First-principles data

(100)-oriented AgNi2GaF8 surface (Cmmm, orthorhombic), 10.0 Å film by HISS -> magnetization M 0.33 μ_B/atom
fct CoPt, Bi incorporated on the Co sublattice, 1 in 16 by GGA-PBEsol -> ΔE_sub 1.32 eV
Cs2SrSn2Se4 (C2/m, monoclinic) by HSE06 -> smallest interatomic separation 2.625 Å
V2SnO6 (P-31m, trigonal), neutral interstitial Sn, 27-atom cell, from the pure elements by vdW-DF2 (remark: doubtful) -> formation energy E_f 5.64 eV
Ca2SnO4 (Pbam, orthorhombic), P incorporated on the Sn sublattice, 1 in 4 by r2SCAN+D3(BJ)-ATM -> ΔE_sub 2.14 eV
Mg2C (Fm-3m, cubic) by r²SCAN -> volume 13.3 Å^3/atom
CdHgZn4S6 (P3m1, trigonal), neutral S monovacancy (site 1 of 6), 36-atom cell, from the pure elements by r²SCAN -> formation energy E_f 0.99 eV
Lu3Sc3Ru4Al2 (I4/mmm, tetragonal) by GGA-PBEsol -> enthalpy of formation -0.49 eV/atom
InGaSSe (Pmn21, orthorhombic) by SCAN -> electron effective mass m* 0.23 m₀
ScGe2 (P21/m, monoclinic) by optPBE-vdW -> volume 18.9 Å^3/atom
Sc5GeS5 (C2/m, monoclinic) by PET-OMat-S (machine-learned potential) -> lowest zone-centre optic mode frequency (negative when imaginary) 122.9 1/cm
Au5Ag (Amm2) by GGA-PBEsol (remark: doubtful) -> density of electronic states g(E) within roughly 0.4 eV on either side of the Fermi level 0.309 states/eV per atom